According to LDA on r2SCAN+rVV10 geometries, an isolated slab of 4 cation layers cleaved from bulk rutile TiO2 (P42/mnm) along the (110) plane (2×1 cell, with 1 × (O replaced by 2 F) on each face per 38 Å² cell) (remark: not checked against measurements; these methods wrongly put other TiO2 phases below rutile) has an energy relative to the bulk rutile (P42/mnm) phase and free HF and H2O at 0 K of 30.8 meV per cation.